DFT results

According to PBEsol ΔSCF on r2SCAN+rVV10 geometries, a surface Zn atom (bonded to 3 O, and to O of the adsorbate; 1.2 Å below the adsorbate-free surface's top heavy atom) beside reacted H2O2 (split into HO2 (on Zn) and H (on O)) on hydroxylated wurtzite ZnO(0001), with 5.6 bridging OH per nm² (coverage 0.92 per nm²) (remark: the slab has an unscreened polarization field; the slab's own field lowers the top's lines by roughly 0.2 eV against the substrate's; other products may be lower) has a Zn 2p3/2 CLS relative to the substrate component of 0.06 eV.